{"compound": "gas-phase electron-impact dissociative ionization e + AlHI → AlI⁺ + H + 2e", "method": "r2SCAN-D4//ωB97X-D3(BJ)", "remark": "not checked against measurements", "thermodynamic threshold (T = 0 K) [eV]": 10.30}
{"compound": "RuAl", "space_group": "Pm-3m", "system": "in compression along [100], other stresses relaxed", "method": "r2SCAN meta-GGA", "true stress in compression at 12% strain [GPa]": 48.3, "true stress in compression at 14% strain [GPa]": 60.3, "true stress in compression at 16% strain [GPa]": 72.2}
{"compound": "reactant complex of the gas-phase reaction Hf(CH3)2Cp2 + HOSiH2OSiH2OH → Hf(OSiH2OSiH2OH)(CH3)2Cp + CpH", "system": "singlet; second reactant: a molecular model of a pair of neighbouring silanols; surface modeled: silica", "method": "PBE0-D3(BJ)//ωB97X-D3(BJ)", "remark": "not checked against measurements", "enthalpy relative to the separated reactants at 298 K [kJ/mol]": -31.7}
{"compound": "clean Cu(111) surface", "system": "reaction Hf(OtBu)4 → Hf(OtBu)3* + OtBu* (Hf(OtBu)4 = tetrakis(tert-butoxo)hafnium), 1.48 nm² cell, gas at 10 Pa", "method": "transition-state theory on r2SCAN+rVV10", "remark": "this method missed its lab check on sticking probabilities; crowded by its periodic images; the product can fall back, so it assumes a further step that takes 1 s", "log10 of the net rate per site in s⁻¹ at 150 °C, for this reaction in the absence of competing ones": 4.1, "log10 of the net rate per site in s⁻¹ at 250 °C, for this reaction in the absence of competing ones": 3.0, "log10 of the net rate per site in s⁻¹ at 350 °C, for this reaction in the absence of competing ones": 0.1, "log10 of the net rate per site in s⁻¹ at 450 °C, for this reaction in the absence of competing ones": -2.1}
{"compound": "a shorted capacitor of tetragonal (P4mm) BaTiO3 (001) between RuO2-ended SrRuO3(001) electrodes", "system": "17 cation planes thick, ending in BaO, cubic perovskite SrRuO3 strained to fit the film, abrupt single-domain model, at the interface that the polarization points away from", "method": "r2SCAN+rVV10", "remark": "not checked against measurements", "interfacial O–Ru contact density (O in the film, Ru in the electrode) [per nm²]": 6.4, "minimum O(film)–Ru(electrode) interatomic distance d_min [Å]": 1.97, "avg. contact length, film O to electrode Ru [Å]": 1.97, "interfacial Ba–O contact density (Ba in the film, O in the electrode) [per nm²]": 25.4, "minimum Ba(film)–O(electrode) interatomic distance d_min [Å]": 2.88, "avg. contact length, film Ba to electrode O [Å]": 2.88}
{"compound": "Ru(0001) with one hcp-bound O atom per four top-layer Ru atoms (2×2 periodicity)", "system": "surface Ru atom (bonded to 9 Ru, and to Cl of the adsorbate; 1.2 Å below the adsorbate-free surface's top heavy atom; one of 3 alike) beside reacted SiHCl3 (split into Cl2Si (on O and Ru), H (on Ru) and Cl (on Ru)), coverage 0.99 per nm²", "method": "r2SCAN ΔSCF on r2SCAN+rVV10 geometries", "remark": "its lab check passed, but had no case like this; other products may be lower", "ruthenium 3d5/2 electron binding energy below the Fermi level after calibration against a single experimental peak [eV]": 279.71, "Ru 3d5/2 BE shift from the substrate signal [eV]": -0.28, "Ru 3d5/2 initial-state shift vs. the substrate line [eV]": -0.25, "Ru 3d5/2 core-level shift from the substrate line (final-state part only) [eV]": -0.03}
{"compound": "gaseous CF3OO", "system": "name: trifluoromethylperoxyl radical", "method": "PBE0-D3(BJ)//ωB97X-D3(BJ)", "remark": "this method's mean absolute error is over its lab check's limit", "AEA [eV]": 2.21}
{"compound": "dangling bond of N3≡Ga• type near the Si3N4 interface with both polar faces of GaN", "system": "0.6 Å into the GaN from interface 1, the Ga face, (0001), of GaN against Si3N4, total charge 0, reaction: Ga-H → bare Ga + H on a nearby anion", "method": "RPBE + transition-state theory with a kT/h prefactor", "remark": "one path at one site in one model; not checked against measurements", "base-10 logarithm of the zero-point-corrected forward rate in s⁻¹ at 125 °C": -2.5, "base-10 logarithm of the zero-point-corrected forward rate in s⁻¹ at 400 °C": 4.0}
{"compound": "sixth transition state in the aqueous cleavage of the Si-O bond of SiF3-OSiH3 (a cluster model of SiO2) by water (helped by F⁻)", "system": "3 further explicit waters, etchant at 1 mol/L, associative path; at this point: Si-O breaks", "method": "B3LYP-D4/C-PCM", "silicon–oxygen separation along the bond to the leaving group [Å]": 2.559, "imaginary frequency magnitude [cm-1]": 32}
{"compound": "electron-induced heterolytic dissociation AlH2(AsH3) → AlH2⁻ + AsH3⁺ in the gas phase", "method": "B2GP-PLYP-D3(BJ)//ωB97X-D3(BJ)", "remark": "not checked against measurements", "thermodynamic threshold (T = 0 K) [eV]": 9.17}
{"compound": "Q³ α-cristobalite SiO2(101) surface (4.9 SiOH nm⁻²)", "system": "band of the skeletal bend at C bonded to two C and Si (mixed with the C-C stretch of CH bonded to two C; antisymmetric Si-O stretch of O bonded to two Si; one mode per cell) at the reacting site after the step O-H* + SiPh(OMe)3 → O-SiPh(OMe)2* + MeOH, 1.6 nm² cell", "method": "rev-vdW-DF2", "remark": "such values missed their lab check in r2SCAN+rVV10; the product may have lower forms", "harm. freq. [cm-1]": 1108}
{"compound": "clean W(110) surface", "system": "reaction Ru(tmm)(CO)3 → C7H5O3Ru* + H* (by C-H scission; Ru(tmm)(CO)3 = tricarbonyl(trimethylenemethane)ruthenium) at a full inhibitor layer of pyridine (bound by pyridine → C5H4N* + ½ H2; 4.7 per nm²), 1.48 nm² cell, gas at 10 Pa", "method": "transition-state theory on r2SCAN+rVV10", "remark": "not checked against measurements; assumes that the H is carried off; from a constrained structure, not a true saddle; the inhibitors move aside, over an unknown barrier; the top may be a constrained point on the way into the layer; with estimated vibrations", "log10 of the net rate per site in s⁻¹ at 150 °C, for this reaction in the absence of competing ones": -25.9, "log10 of the net rate per site in s⁻¹ at 250 °C, for this reaction in the absence of competing ones": -21.6, "log10 of the net rate per site in s⁻¹ at 350 °C, for this reaction in the absence of competing ones": -18.6}
{"compound": "amorphous phase of InGaZnO4 (3 K/ps quench)", "system": "H atom (of a hydroxyl; nearest O at 0.988 and 1.82 Å; its O has Zn at 2.11 Å (which has 5 O), In at 2.24 Å (6 O), Zn at 2.48 Å (5 O)) at interstitial H (charge -1; as a hydroxyl; nearest metals In at 2.5 Å, In at 2.5 Å, In at 2.7 Å, Zn at 2.8 Å and Zn at 2.8 Å)", "method": "r2SCAN meta-GGA", "remark": "such values missed their lab check, which had only other elements; a learned potential made the glass; it may ionize in a larger cell; metals trap two of the electrons, and in HSE06 such forms are almost never as stable as charge +1; includes a lasting rearrangement of the glass", "²H QCC (C_Q) [MHz]": 0.220, "ηQ": 0.07}
{"compound": "amorphous oxide with a metal composition of In:Ga:Zn = 1:1:4", "system": "O atom (neighbours Ga at 1.86 Å (which has 4 O), Ga at 1.91 Å (4 O), Zn at 2.06 Å (4 O)), defect-free, quenched sample 3, 1 eV broadening, energy scale calibrated to ZnO's measured peak", "method": "LAK with a full core hole on r2SCAN geometries", "remark": "not checked against measurements; a learned potential made the glass", "cross section at the 1st of 2 maxima in the O K-edge NEXAFS spectrum [Mb]": 1.05, "X-ray absorption cross-section σ at the 2nd of 2 O K-edge peaks [Mb]": 1.22}
{"compound": "an isolated pair of neutral Cu and Xe atoms", "system": "lowest electronic state found, spin-unrestricted", "method": "scalar-relativistic r2SCAN", "⟨S**2⟩ at r = 2.2 Å": 0.76, "⟨S**2⟩ at r = 2.4 Å": 0.76, "⟨S**2⟩ at r = 2.6 Å": 0.75}
{"compound": "the reaction MoO2F2(g) + SiH(CH3)3(g) → Mo(s) + SiF2(g) + 2 CO(g) + 7/2 H2(g) + CH3(g)", "method": "ωB97M-V with measured sublimation enthalpies", "remark": "this method missed its lab check", "ΔH(298 K) of reaction [eV]": 3.93}
{"compound": "interface-adjacent O vacancy in the Al2O3/4H-SiC(0001) heterostructure", "system": "1.8 Å into the amorphous Al2O3 from interface 2, the C face, (000-1), of 4H-SiC against Al2O3, at a site bonded to 3 Al", "method": "TASK", "remark": "one site in one model; the glass itself may hold the carrier; includes a wider rearrangement of the stack; not converged with the cell's size; a lower structure may be missing; the same calculation in HSE06 missed its lab check", "(+2/+1) charge transition level above the VBM of 4H-SiC [eV]": 0.54}
{"compound": "hydroxyl-covered monoclinic ZrO2(-111) with a bridging OH density of 4.5 × 10¹⁴ cm⁻²", "system": "surface O atom (bonded to 4 Zr; 2.6 Å below the surface's top heavy atom; one of 6 alike)", "method": "r2SCAN+rVV10", "minimum O–Zr bond length [Å]": 2.14, "largest bonded O–Zr distance [Å]": 2.25}
{"compound": "Si3N4", "space_group": "P6_3/m, #176", "system": "cleavage along the (10-11) plane, β-Si3N4-type structure, cut between atomic planes 0.26 Å apart, with N outermost on both sides", "method": "r2SCAN meta-GGA", "rigid-body separation energy E_sep at a crack opening of 1.4 Å [J/m²]": 6.526, "rigid-body separation energy E_sep at a crack opening of 1.9 Å [J/m²]": 7.431, "rigid-body separation energy E_sep at a crack opening of 2.6 Å [J/m²]": 7.711, "rigid-body separation energy E_sep at a crack opening of 3.6 Å [J/m²]": 7.823, "rigid separation energy in the large-separation limit [J/m²]": 7.864}
{"compound": "CHCHCHCHCH* on Al/Rh-terminated RhAl(110)", "method": "rev-vdW-DF2", "remark": "this method missed its lab check", "ΔE_form (ref. CH4(g) and H2(g)) [eV]": 5.84}
{"compound": "CH3N(CH)CH3* → CH3N(C)CH3* + H* on Co(0001)", "method": "rev-vdW-DF2", "remark": "this method missed its lab check", "barrier height from the adsorbed reactant to the transition state [eV]": 0.09}
{"compound": "Rh", "space_group": "Fm-3m, #225", "system": "in shear on (111) along [-1-12], other stresses relaxed", "method": "r2SCAN meta-GGA", "remark": "not checked against measurements", "engineering shear strain γ at the ideal shear strength [%]": 21}
{"compound": "unsupported (001) slab of rutile SnO2 (space group P42/mnm) containing 5 cation layers", "system": "bare", "method": "r2SCAN+rVV10", "remark": "not checked against measurements", "mean d(M–O_2c) at the surface [Å]": 2.05, "mean Bader charge of 2-coordinate oxygen at the surface [e]": -1.16}
{"compound": "bond scission in a free FeCl2(CO) molecule to form FeCl2 and CO", "method": "ωB97M-V//ωB97X-D3(BJ)", "remark": "not checked against measurements", "dissociation energy at 0 K [eV]": 0.48}